DFT results

1. tetragonal Ca-Zr-Pt compound CaZrPt (space group #129): DFT-r2SCAN permittivity at 633 nm (ε1) 1.7, permittivity at 633 nm (ε2) 17